DFT results

[r2SCAN+rVV10] Ge(110):H with one H per top Ge, etch step Cl2(g) → Cl (on a further H) + Cl (on the site's own Ge and its neighbour Ge), with the surface's Ge-Ge (the named bond) and Ge-Ge and Ge-H parted, which frees HCl (the first reaction of Cl2 near the Ge-Ge back bond of (*Ge)(*GeH)GeCl2; once the site has reacted with 1 HCl), 1.36 nm² supercell (remark: this method missed its lab check on barriers; a lower path may exist; another bond may react more easily): intrinsic barrier from the adsorbed state = 0.31 eV, energy of the transition state relative to the isolated reactants = 0.01 eV, Ea,rev = 1.33 eV, highest overall barrier between any state and a later state on the energy profile = 0.31 eV
[rev-vdW-DF2//r2SCAN+rVV10] amorphous SiO2 with 4.1 OH per nm², etch step (*O)SiF3 + HF(g) + MeOH(g) → *OH + CH3OH(g) + SiF4(g) (HF breaking the last Si-O back bond, with MeOH as the proton's relay; once the site has reacted with 2 HF), at the Si that starts bonded to F at 1.56, F at 1.57, F at 1.57 and O at 1.60 Å, whose 1.60 Å bond breaks, 1.45 nm² cell (remark: r2SCAN+rVV10 missed its lab check on barriers; a higher saddle may lie on the way; a lower path may exist; one patch of a glass that a learned potential made; one site of one small amorphous model; the saddle covers only a later part of the step; the surface is metastable, as it has a lower form): activation energy barrier with the start of the path taken as zero = 0.80 eV, E(TS) − E(separated reactants) = -0.53 eV
[HSE06-D3(BJ)//r2SCAN+rVV10 with a ωB97M-V cluster correction] Cl-covered Ge(001)-2×1, reaction H(g) + Cl* → HCl(g) (abstraction by a radical) at a surface Sn atom next to Ge, 2.56 nm² cell (remark: r2SCAN+rVV10 missed its lab check on barriers): forward reaction barrier from the adsorbed state = 0.18 eV, apparent activation energy (TS relative to the separated reactants) = 0.18 eV, backward barrier from an intermediate = 1.58 eV, overall activation energy, largest rise from any state to a later one, with desorption included = 0.28 eV
[r2SCAN+rVV10] β-Si3N4(0001) with 6.0 F and 6.0 NH per nm², etch step (*N)2SiF2 + H2O(g) → (*N)SiF2(OH) + *NH (H2O breaking the Si-N back bond; once the site has reacted with 1 HF; the site also has a dative bond to *NH2), 1.50 nm² cell (remark: this method missed its lab check on barriers; a higher saddle may lie on the way; a lower path may exist): ΔE‡ relative to the adsorbed reactants = 1.09 eV, E(TS) − E(separated reactants) = 0.66 eV
[HSE06-D3(BJ)//r2SCAN+rVV10] clean Si(001)-2×1 with +1.5% in-plane biaxial strain, reaction SiH2Cl2(g) → SiHCl2* + H* (dissociative adsorption) at the two atoms of one dimer (bare Si and bare Si), 2.44 nm² supercell (remark: r2SCAN+rVV10 missed its lab check on barriers): forward reaction barrier from the adsorbed state = 0.29 eV, energetic span δE, max(Ej − Ei) with state j after state i = 0.29 eV
[HSE06-D3(BJ)//r2SCAN+rVV10] pristine amorphous Al2O3, etch step *AlF + HF(g) → *AlF-F + H (on 1 O) (HF splitting its H-F bond; once the site has reacted with 1 HF), at a site with one Al that starts bonded to F at 1.66, O at 1.71, O at 1.79 and O at 1.83 Å, 1.11 nm² cell (remark: not checked against measurements; one patch of a glass that a learned potential made): ΔE‡ relative to the adsorbed reactants = 0.27 eV, E(TS) − E(separated reactants) = -0.58 eV, activation energy of the reverse reaction = 0.52 eV
[RPBE//r2SCAN+rVV10] Si0.5Ge0.5(100)-(2×1), with one H on each dimer atom, etch step (*Si)Ge(OH)3 + H2O(g) → *SiH + Ge(OH)4(g) (H2O breaking the last Ge-Si back bond; once the site has reacted with 2 H2O), at the Ge that starts bonded to O at 1.78, O at 1.79, O at 1.80 and Si at 2.39 Å, whose 2.39 Å bond breaks, 1.22 nm² cell (remark: r2SCAN+rVV10 missed its lab check on barriers; a lower path may exist; one random arrangement of the alloy): ΔE‡ relative to the adsorbed reactants = 1.80 eV, E(TS) − E(separated reactants) = 1.64 eV